First-principles data

DFT (PBEsol) run on CoNiB (space group Fmmm), (110) face, film thickness 3.6 Å finished: surface energy = 2.85 J/m2
PET-OMat-S (machine-learned potential) run on orthorhombic Ni₃Sb, (100) face, film thickness 6.3 Å finished: surface energy = 1.18 J/m2
SevenNet-l3i5 (machine-learned potential) run on fluorite-type CoSi₂, (111) face, film thickness 12.3 Å finished: surface energy = 1.34 J/m2
PW91 run on InGa₂PAs₂ (space group P3m1), (112̄0) face, film thickness 4.0 Å (remark: doubtful: it includes the strain energy of another functional's geometry) finished: surface energy = 0.40 J/m2
DFT-LDA run on ReRu (space group P3̄m1), (101̄0) face, film thickness 9.5 Å (remark: doubtful: it includes the strain energy of another functional's geometry) finished: surface energy = 3.44 J/m2
PET-OMat-S (machine-learned potential) run on HfGa (space group P6̄m2), (112̄0) face, film thickness 10.9 Å finished: surface energy = 1.26 J/m2
DFT-LDA run on GeTiO4 (space group Cmmm), (100) surface, 6.5 Å film (remark: doubtful: it includes the strain energy of another functional's geometry) finished: surface energy = 0.69 J/m2
DFT (PBE) run on Al₂CS (space group R3̄m), (112̄0) face, film thickness 6.4 Å finished: surface energy = 1.40 J/m2
DFT (PBEsol) run on cubic SnTe, (001) face, film thickness 12.6 Å finished: surface energy = 0.25 J/m2
DFT (PBE) run on orthorhombic-I HfO₂ (space group Pbca), (001) face, film thickness 15.1 Å (remark: doubtful: it includes the strain energy of another functional's geometry) finished: surface energy = 1.68 J/m2
DFT (PBE) run on InGaP2 (space group P3m1), (11-20) surface, 6.1 Å film finished: surface energy = 0.57 J/m2
DFT (PBE) run on GeSb₂Se₂Te₂ (space group R3̄m), (101̄1) face, film thickness 11.0 Å (remark: doubtful: it includes the strain energy of another functional's geometry) finished: surface energy = 0.22 J/m2
PET-OMat-S (machine-learned potential) run on GaAlSbAs (space group R3m), (112̄0) face, film thickness 8.3 Å finished: surface energy = 0.51 J/m2
PET-MAD-S 1.6 (machine-learned potential) run on PtCuAl4 (space group R-3m), (11-20) surface, 8.2 Å film finished: surface energy = 1.45 J/m2
EAM (force field) run on C14 TaCo₂, (101̄0) face, film thickness 4.1 Å finished: surface energy = 2.33 J/m2
DFT (PBEsol) run on ScTaRuFe (space group P4mm), (110) face, film thickness 6.6 Å finished: surface energy = 2.53 J/m2